DFT results

r2SCAN+rVV10 predicts that triclinic Ca16Mg7MoBi16 in P1 has a calculated band gap of 0.3 eV.

HSE06+D3 predicts that tetragonal AgAl3As2Te2 in P-4m2 has a calculated band gap of 1.5 eV.